First-principles data

RPBE predicts that a freestanding sheet of HfSeS has an electron affinity of 4.84 eV. DFT-PBE gives Sr2ZrNbO6 in P4/mmm, no. 123 an enthalpy of formation of -3.01 eV/atom. HSE06@PBE gives ZnAl6SiN8 in Pm (-0.75% biaxial strain in the (010) plane) a calculated E_gap of 4.90 eV. RPBE gives Mg2CdZnO4 in P4/mmm, no. 123 a calculated direct band gap of 2.390 eV. PET-OMat-S (machine-learned potential) predicts that Zr2O3S in Pmm2, no. 25 (-2% biaxial strain in the (001) plane) has an average volume per atom of 16.7 Å3/atom. SevenNet-0 (machine-learned potential) gives CoPtNi in P3m1, no. 156 a C44 of 67.84 GPa, a Poisson's ratio from the Hill-averaged bulk and shear moduli of 0.360, an isotropic aggregate V_P of 5.050 km/s, a transverse wave speed c_T in a polycrystalline solid of 2.362 km/s and a θ_D from elastic constants of 339.1 K. DFT-PBE gives BaSrHfZrO6 in F-43m, no. 216 an average volume per atom of 14.7 Å3/atom. DFT-PBEsol gives MnFeNi2 in Pmmm, no. 47 (+2% biaxial strain in the (001) plane, other dimensions held) a calculated E_gap of 0.00 eV.